Calculated properties

crystal  space group  case  method  remark  result
wurtzite GaN  -  (Fe_Ga–Sn_Ga) defect complex, net spin 5 μB at charge +1 and 4 μB at charge 0, in a metastable form at charge 0  HISS + one-dimensional multiphonon theory with HSE06 coupling  other routes probably dominate; such values missed their lab check badly, and real capture can be far faster  direct multiphonon electron capture cross-section at 300 K, charge state +1 2.8e-19 cm²; direct nonradiative multiphonon hole capture cross section at T = 300 K, initial charge state 0 2.1e-24 cm²
β-Ga2O3  C2/m  S on O's site, on the O site with 3 Ga neighbours at a mean 1.91 Å, net spin 1 μB at charge +3 and 0 μB at charge +2  HISS + one-dimensional multiphonon theory with HSE06 coupling  one charge is never the lowest (negative U); the host also self-traps holes; the repulsion is overstated; such values missed their lab check badly, and real capture can be far faster  direct nonradiative multiphonon hole capture cross section at T = 300 K, initial charge state +2 3.9e-24 cm²
zinc-blende GaAs  -  (Se_As–V_As) defect complex, net spin 1 μB at charge -1 and 0 μB at charge -2, in a metastable form at charge -1  HSE06 + one-dimensional multiphonon theory  one charge is never the lowest (negative U); the same atoms are lower as another defect; it has rearranged away from the named sites; from an extrapolated curve; other routes probably dominate; such values missed their lab check badly, and real capture can be far faster  direct nonradiative multiphonon hole capture cross section at T = 300 K, initial charge state -2 3.6e-20 cm²; direct nonradiative multiphonon hole capture cross section at T = 150 K, initial charge state -2 1.7e-22 cm²; direct nonradiative multiphonon hole capture cross section at T = 450 K, initial charge state -2 1.6e-18 cm²; Cp (300 K, direct multiphonon capture, defect charge q = -2 before capture) 5.6e-13 cm³/s; local Arrhenius activation energy of the cross-section for capturing a hole at charge -2, near 300 K 0.24 eV
antiferrodistortive SrTiO3  -  Pd_Ti center, net spin 0 μB at charge 0 and 1 μB at charge -1  DD-r²SCAN + one-dimensional multiphonon theory with HSE06 coupling  depends on the cell's size; may include a distortion of the host itself; other routes probably dominate; such values missed their lab check badly, and real capture can be far faster  direct nonradiative multiphonon hole capture cross section at T = 300 K, initial charge state -1 8.4e-20 cm²
zinc-blende GaP  -  Ag_Ga center, net spin 3 μB at charge +1 and 2 μB at charge 0  HSE06 + one-dimensional multiphonon theory  the spin is unsure; such values missed their lab check badly, and real capture can be far faster  direct nonradiative multiphonon hole capture cross section at T = 300 K, initial charge state 0 4e-15 cm²; direct nonradiative multiphonon hole capture cross section at T = 150 K, initial charge state 0 3.3e-15 cm²; direct nonradiative multiphonon hole capture cross section at T = 450 K, initial charge state 0 3.8e-15 cm²; Cp (300 K, direct multiphonon capture, defect charge q = 0 before capture) 5.7e-08 cm³/s; local Arrhenius activation energy of the cross-section for capturing a hole at charge 0, near 300 K 0.00 eV
alpha-Al2O3  R-3c, no. 167  Ta_i center, net spin 1 μB at charge 0 and 2 μB at charge -1, in a metastable form at charge 0  r²SCAN + one-dimensional multiphonon theory with HSE06 coupling  one charge is never the lowest (negative U); the spin is unsure; one vibration describes it poorly; from an extrapolated curve; such values missed their lab check badly, and real capture can be far faster  direct multiphonon electron capture cross-section at 300 K, charge state 0 4.9e-23 cm²
monoclinic HfO2  P2_1/c, no. 14  (Ti_Hf–N_i) defect complex, net spin 0 μB at charge +1 and 1 μB at charge 0, in a metastable form at charge 0  DD-r²SCAN + one-dimensional multiphonon theory with HSE06 coupling  one charge is never the lowest (negative U); other routes probably dominate; such values missed their lab check badly, and real capture can be far faster  direct multiphonon electron capture cross-section at 300 K, charge state +1 8.8e-21 cm²
bixbyite In2O3  Ia-3, no. 206  (Sn_In–V_In) defect complex, on the In site with 6 O neighbours at a mean 2.18 Å and the In site with 6 O neighbours at a mean 2.19 Å, net spin 1 μB at charge -1 and 0 μB at charge -2, in a metastable form at charge -2  r²SCAN + one-dimensional multiphonon theory with HSE06 coupling  one charge is never the lowest (negative U); the host also self-traps holes; from an extrapolated curve; other routes probably dominate; such values missed their lab check badly, and real capture can be far faster  direct nonradiative multiphonon hole capture cross section at T = 300 K, initial charge state -2 6.9e-15 cm²
hexagonal BN  -  Al_B center, net spin 1 μB at charge -1 and 0 μB at charge -2  HSE06 + one-dimensional multiphonon theory  one charge is never the lowest (negative U); the repulsion is overstated; such values missed their lab check badly, and real capture can be far faster  direct multiphonon electron capture cross-section at 300 K, charge state -1 2.6e-20 cm²; direct multiphonon electron capture cross-section at 150 K, charge state -1 4.1e-22 cm²; direct multiphonon electron capture cross-section at 450 K, charge state -1 2e-19 cm²; direct multiphonon electron capture coefficient at 300 K for the defect in charge state -1 2.8e-13 cm³/s; Eσ for electron capture near 300 K, initial charge state q = -1 0.14 eV
4H-SiC  P6_3mc, no. 186  (Ti_Si–V_Si) defect complex, on the hexagonal site of Si and the quasi-cubic site of Si, net spin 2 μB at charge 0 and 3 μB at charge -1, in a metastable form at charge 0  HISS + one-dimensional multiphonon theory with HSE06 coupling  the same atoms are lower as another defect; may be a broken-symmetry spin state; the spin is unsure; the pair isn't bound at some charges; other routes probably dominate; such values missed their lab check badly, and real capture can be far faster  direct nonradiative multiphonon hole capture cross section at T = 300 K, initial charge state -1 5.4e-20 cm²
wurtzite AlN  -  (Ga_Al–V_N) defect complex, net spin 0 μB at charge +3 and 1 μB at charge +2  HSE06 + one-dimensional multiphonon theory  other routes probably dominate; the repulsion is overstated; such values missed their lab check badly, and real capture can be far faster  direct nonradiative multiphonon hole capture cross section at T = 300 K, initial charge state +2 8e-22 cm²; direct nonradiative multiphonon hole capture cross section at T = 150 K, initial charge state +2 2.1e-23 cm²; direct nonradiative multiphonon hole capture cross section at T = 450 K, initial charge state +2 4.2e-21 cm²; Cp (300 K, direct multiphonon capture, defect charge q = +2 before capture) 7.4e-15 cm³/s; local Arrhenius activation energy of the cross-section for capturing a hole at charge +2, near 300 K 0.12 eV
α-quartz GeO2  -  V_Ge center, net spin 0 μB at charge 0 and 1 μB at charge -1, in a metastable form at charge -1  HSE06 + one-dimensional multiphonon theory  one charge is never the lowest (negative U); from an extrapolated curve; such values missed their lab check badly, and real capture can be far faster  direct multiphonon electron capture cross-section at 300 K, charge state 0 1.2e-17 cm²; direct multiphonon electron capture cross-section at 150 K, charge state 0 1.8e-20 cm²; direct multiphonon electron capture cross-section at 450 K, charge state 0 1.5e-16 cm²; direct multiphonon electron capture coefficient at 300 K for the defect in charge state 0 2.2e-10 cm³/s; Eσ for electron capture near 300 K, initial charge state q = 0 0.19 eV
quartz (SiO2)  P3_221, no. 154  (N_O–H_i) defect complex, net spin 1 μB at charge +1 and 0 μB at charge 0  HSE06 + one-dimensional multiphonon theory  such values missed their lab check badly, and real capture can be far faster  direct nonradiative multiphonon hole capture cross section at T = 300 K, initial charge state 0 5.7e-16 cm²; direct nonradiative multiphonon hole capture cross section at T = 150 K, initial charge state 0 8.5e-16 cm²; direct nonradiative multiphonon hole capture cross section at T = 450 K, initial charge state 0 4.3e-16 cm²; Cp (300 K, direct multiphonon capture, defect charge q = 0 before capture) 3.2e-09 cm³/s; local Arrhenius activation energy of the cross-section for capturing a hole at charge 0, near 300 K -0.02 eV
zinc-blende InP  F-43m, no. 216  Rh_In center, net spin 0 μB at charge +2 and 1 μB at charge +1  HSE06 + one-dimensional multiphonon theory  such values missed their lab check badly, and real capture can be far faster  direct nonradiative multiphonon hole capture cross section at T = 300 K, initial charge state +1 1.7e-15 cm²; direct nonradiative multiphonon hole capture cross section at T = 150 K, initial charge state +1 1.2e-15 cm²; direct nonradiative multiphonon hole capture cross section at T = 450 K, initial charge state +1 1.9e-15 cm²; Cp (300 K, direct multiphonon capture, defect charge q = +1 before capture) 2.4e-08 cm³/s; local Arrhenius activation energy of the cross-section for capturing a hole at charge +1, near 300 K 0.01 eV
diamond-cubic Ge  Fd-3m, no. 227  (V_Ge–V_Ge) defect complex, net spin 2 μB at charge -2 and 1 μB at charge -3  HSE06 + one-dimensional multiphonon theory  the spin is unsure; a lower electronic state was found; less sure for a partly filled level; from an extrapolated curve; other routes probably dominate; such values missed their lab check badly, and real capture can be far faster  direct multiphonon electron capture cross-section at 300 K, charge state -2 2.5e-19 cm²; direct multiphonon electron capture cross-section at 150 K, charge state -2 4.7e-22 cm²; direct multiphonon electron capture cross-section at 450 K, charge state -2 3.6e-18 cm²; direct multiphonon electron capture coefficient at 300 K for the defect in charge state -2 6.4e-12 cm³/s; Eσ for electron capture near 300 K, initial charge state q = -2 0.20 eV
monoclinic ZrO2  P21/c  interstitial N, net spin 1 μB at charge -2 and 0 μB at charge -3  r²SCAN + one-dimensional multiphonon theory with HSE06 coupling  one charge is never the lowest (negative U); the carrier changes its orbital on the way; the host also self-traps holes; from an extrapolated curve; other routes probably dominate; such values missed their lab check badly, and real capture can be far faster  direct nonradiative multiphonon hole capture cross section at T = 300 K, initial charge state -3 3.5e-15 cm²
rutile TiO2  P42/mnm  vacancy of O, net spin 1 μB at charge +1 and 2 μB at charge 0  DD-r²SCAN + one-dimensional multiphonon theory with HSE06 coupling  depends on the cell's size; from an extrapolated curve; other routes probably dominate; such values missed their lab check badly, and real capture can be far faster  direct multiphonon electron capture cross-section at 300 K, charge state +1 8.5e-16 cm²
diamond cubic Si  -  (As_Si–Si_i) defect complex, net spin 0 μB at charge +1 and 1 μB at charge 0  r²SCAN + one-dimensional multiphonon theory with HSE06 coupling  it has rearranged away from the named sites; one vibration describes it poorly; such values missed their lab check badly, and real capture can be far faster  direct nonradiative multiphonon hole capture cross section at T = 300 K, initial charge state 0 2.7e-16 cm²
cubic Sc2O3  Ia-3  N on O's site, net spin 2 μB at charge +3 and 1 μB at charge +2  r²SCAN + one-dimensional multiphonon theory with HSE06 coupling  one charge is never the lowest (negative U); the repulsion is overstated; such values missed their lab check badly, and real capture can be far faster  direct nonradiative multiphonon hole capture cross section at T = 300 K, initial charge state +2 1.5e-21 cm²
β-Si3N4  P63/m  Hf on Si's site next to a vacancy of N, on the N site with 3 Si neighbours at a mean 1.73 Å, net spin 1 μB at charge +2 and 0 μB at charge +1  DD-r²SCAN + one-dimensional multiphonon theory with HSE06 coupling  one charge is never the lowest (negative U); one vibration describes it poorly; other routes probably dominate; such values missed their lab check badly, and real capture can be far faster  direct nonradiative multiphonon hole capture cross section at T = 300 K, initial charge state +1 1.4e-21 cm²
rutile SnO2  -  Os_Sn center, net spin 0 μB at charge +2 and 1 μB at charge +1, in a metastable form at charge +1  DD-r²SCAN + one-dimensional multiphonon theory with HSE06 coupling  a lower electronic state was found; other routes probably dominate; such values missed their lab check badly, and real capture can be far faster  direct nonradiative multiphonon hole capture cross section at T = 300 K, initial charge state +1 2.7e-24 cm²
ordered Hf0.5Zr0.5O2  Pc, no. 7  (Y_Zr–V_O) defect complex, on the O site with 1 Hf + 2 Zr neighbours at a mean 2.11 Å, net spin 1 μB at charge +2 and 0 μB at charge +1  r²SCAN + one-dimensional multiphonon theory with HSE06 coupling  one charge would lose its carrier to a band; the host also self-traps holes; from an extrapolated curve; such values missed their lab check badly, and real capture can be far faster  direct nonradiative multiphonon hole capture cross section at T = 300 K, initial charge state +1 2.7e-21 cm²